DFT results

| formula | method | result |
|---|---|---|
| F-43m ZnS(110) on P42/mnm CoF2(100) | r²SCAN+rVV10 with HSE06 band edges | valence offset (film less substrate) 1.03 eV; conduction offset (film less substrate) -0.537 eV |
| MgF2(100) (P42/mnm) on PtO2(100) (Pnnm), coincidence cell 2 | r²SCAN+rVV10 | work of separation 2.53 J/m²; shortest distance across 1.99 Å; interface dipole -0.458 eV |
| RbI(100) (Fm-3m) on BaI2(100) (Pnma) | r²SCAN+rVV10 | work of separation 0.232 J/m²; shortest distance across 3.44 Å; interface dipole -0.981 eV |
| TaSi2(0001) (P6422) on InSe(0001) (P-6m2) | r²SCAN+rVV10 | shortest distance across 2.54 Å; interface dipole -0.213 eV |